Calculated properties

BLYP+D3 run on Ba2Cd2As3 (C2/m), Zn substituting for Cd (site 2 of 2), 1 in 12 finished: calculated gap between filled and empty levels = 0.074 eV
HSE06 run on In2GaAl5N8 (Cm), neutral N vacancy (site 8 of 8), 32-atom cell finished: calculated gap between filled and empty levels = 0.000 eV